Computed values

With GW (G0W0 from PBE), we obtain for rhombohedral NaNCO [R3m, #160] (+2.4% biaxial (0001) strain at constant perpendicular cell length) a calculated direct gap E_g,dir of 7.803 eV.